* PtCu3 in P4/nmm: PET-MAD-S 1.6 (machine-learned potential) volume 12.5 Å³ per atom